First-principles data

niccolite (NiAs), at a pressure of 2.5 GPa / PBEsol / density of electronic states g(E) within roughly 0.2 eV on either side of the Fermi level: 0.533 states/eV per atom / average Fermi velocity: 5.903 10⁵ m/s / melting point: 1199 K [experiment: NiAs (P63/mmc) at ambient pressure: melting point 968 °C]
Ti3CrCN3 (space group No. 8), under uniaxial strain of -3% in the [001] direction, other dimensions fixed / r2SCAN / density of electronic states g(E) within roughly 0.2 eV on either side of the Fermi level: 0.270 states/eV per atom / spin polarization ratio near the Fermi energy: -37.71 % / maximum spin magnetic moment on a single atom: 1.998 Bohr magnetons / ΔE vs. the undeformed cell: 15.28 meV atom⁻¹ / stress along the uniaxial loading direction (positive for tension): -17.88 GPa
GaAs (space group No. 194) / PBE / density of electronic states g(E) within roughly 0.2 eV on either side of the Fermi level: 0.455 states/eV per atom / average Fermi velocity: 8.022 10⁵ m/s / relative energy vs. the sphalerite-type polymorph: 338.1 meV atom⁻¹
MnCoNiPb (space group F-43m), on the lattice of MnCoNiSn / PBE / density of electronic states g(E) within roughly 0.2 eV on either side of the Fermi level: 0.880 states/eV per atom / average Fermi velocity: 3.168 10⁵ m/s / spin polarization ratio near the Fermi energy: -45.61 % / maximum spin magnetic moment on a single atom: 3.357 Bohr magnetons
Mo2PtAg (space group No. 25) / PBEsol / density of electronic states g(E) within roughly 0.2 eV on either side of the Fermi level: 0.573 states/eV per atom
Li2MnCoP2 (space group P-4m2), +0.5% biaxial strain in the (001) plane / PBE+rVV10L / density of electronic states g(E) within roughly 0.2 eV on either side of the Fermi level: 0.544 states/eV per atom / ΔE vs. the undeformed cell: 0.359 meV atom⁻¹ / avg. in-plane stress (+ = tension): 0.899 GPa
NiCu3Al3 (space group Cm), -1.5% uniaxial strain along [010] / PBEsol / density of electronic states g(E) within roughly 0.2 eV on either side of the Fermi level: 0.245 states/eV per atom / ΔE vs. the undeformed cell: -0.005 meV atom⁻¹ / stress along the uniaxial loading direction (positive for tension): -0.004 GPa
CdGe2Te3 (space group P-3m1) / rSCAN (remark: doubtful) / density of electronic states g(E) within roughly 0.2 eV on either side of the Fermi level: 0.065 states/eV per atom
PdFe3 (space group No. 166) / PBEsol / density of electronic states g(E) within roughly 0.2 eV on either side of the Fermi level: 0.951 states/eV per atom / average Fermi velocity: 2.850 10⁵ m/s / spin polarization ratio near the Fermi energy: -61.20 % / maximum spin magnetic moment on a single atom: 2.726 Bohr magnetons
Li4AgInSn2 (space group R-3m), +1.5% uniaxial strain along [11-20] / LDA / density of electronic states g(E) within roughly 0.2 eV on either side of the Fermi level: 0.332 states/eV per atom
Sn2CGe (space group No. 6), at a pressure of 6 GPa / optB88-vdW (remark: doubtful) / density of electronic states g(E) within roughly 0.2 eV on either side of the Fermi level: 0.373 states/eV per atom
InGaNAs (space group R3m), +2% biaxial strain in the (11-20) plane / LDA / density of electronic states g(E) within roughly 0.2 eV on either side of the Fermi level: 0.333 states/eV per atom / avg. in-plane stress (+ = tension): 2.104 GPa
In2BP2As (space group P3m1) / LAK / density of electronic states g(E) within roughly 0.2 eV on either side of the Fermi level: 0.042 states/eV per atom
VSeTe (space group R3m) / PBE+D3(BJ) / density of electronic states g(E) within roughly 0.2 eV on either side of the Fermi level: 0.427 states/eV per atom / average Fermi velocity: 2.316 10⁵ m/s / spin polarization ratio near the Fermi energy: -36.44 % / maximum spin magnetic moment on a single atom: 0.761 Bohr magnetons
Pt3Se4Te2 (space group No. 156), -1% isotropic strain within the (0001) plane / r2SCAN+rVV10 / density of electronic states g(E) within roughly 0.2 eV on either side of the Fermi level: 0.288 states/eV per atom
Pb4SiC3 (space group No. 156), at a pressure of 2 GPa / r2SCAN+rVV10 / density of electronic states g(E) within roughly 0.2 eV on either side of the Fermi level: 0.281 states/eV per atom
LaNi3Pb2 (space group No. 191) / PBE / density of electronic states g(E) within roughly 0.2 eV on either side of the Fermi level: 1.132 states/eV per atom
fluorite-type PtAl2, +2% (001) biaxial strain, out-of-plane dimension fixed / rVV10 / density of electronic states g(E) within roughly 0.2 eV on either side of the Fermi level: 0.405 states/eV per atom / average Fermi velocity: 9.734 10⁵ m/s
ordered Ti0.5Hf0.5Si (space group No. 47) / PBEsol / density of electronic states g(E) within roughly 0.2 eV on either side of the Fermi level: 0.491 states/eV per atom
Zr2Ti2CN3 (space group No. 160) / TPSS / density of electronic states g(E) within roughly 0.2 eV on either side of the Fermi level: 0.352 states/eV per atom
ZnSiP2 (space group No. 156) / PBEsol / density of electronic states g(E) within roughly 0.2 eV on either side of the Fermi level: 0.227 states/eV per atom / average Fermi velocity: 3.709 10⁵ m/s
β-Ti3Au, -0.8% isotropic strain within the (001) plane / LDA / density of electronic states g(E) within roughly 0.2 eV on either side of the Fermi level: 0.995 states/eV per atom
CuAlCr2Se6 (space group No. 146) / PBE / density of electronic states g(E) within roughly 0.2 eV on either side of the Fermi level: 0.549 states/eV per atom / spin polarization ratio near the Fermi energy: 51.14 % / maximum spin magnetic moment on a single atom: 2.676 Bohr magnetons
R8 Ge (space group R-3), at 2.5 GPa / GFN1-xTB (tight binding) / density of electronic states g(E) within roughly 0.2 eV on either side of the Fermi level: 0.089 states/eV per atom
TiMo (space group No. 221) / PBEsol / density of electronic states g(E) within roughly 0.2 eV on either side of the Fermi level: 1.697 states/eV per atom / average Fermi velocity: 4.213 10⁵ m/s / direction-averaged ω_p: 8.631 eV / (ρλ)_avg over directions: 3.641 10⁻¹⁶ Ω m²
Ta2VC3 (space group No. 164) / WC / density of electronic states g(E) within roughly 0.2 eV on either side of the Fermi level: 0.405 states/eV per atom
ordered Mg0.25Hg0.5Zn0.25O (space group No. 47) / LDA / density of electronic states g(E) within roughly 0.2 eV on either side of the Fermi level: 0.159 states/eV per atom
SrSn2 (space group No. 191) / r2SCAN / density of electronic states g(E) within roughly 0.2 eV on either side of the Fermi level: 0.450 states/eV per atom / elastic stiffness constant C11: 47.04 GPa / elastic stiffness constant C12: 64.90 GPa / elastic stiffness constant C13: 12.93 GPa / elastic stiffness constant C33: 44.35 GPa / elastic stiffness constant C44: 15.82 GPa
InBP2 (space group P-3m1) / optB88-vdW / density of electronic states g(E) within roughly 0.2 eV on either side of the Fermi level: 0.341 states/eV per atom
Zr2V3N5 (space group No. 166) / PBEsol (remark: doubtful) / density of electronic states g(E) within roughly 0.2 eV on either side of the Fermi level: 0.705 states/eV per atom
CdSnP2 (space group No. 160), uniaxially strained by -0.75% along [0001] / PBE / density of electronic states g(E) within roughly 0.2 eV on either side of the Fermi level: 0.146 states/eV per atom / ΔE vs. the undeformed cell: 0.366 meV atom⁻¹ / stress along the uniaxial loading direction (positive for tension): -0.613 GPa
InGaNSb (space group No. 160), +1.6% isotropic strain within the (10-10) plane / PBEsol / density of electronic states g(E) within roughly 0.2 eV on either side of the Fermi level: 0.247 states/eV per atom / avg. in-plane stress (+ = tension): 1.521 GPa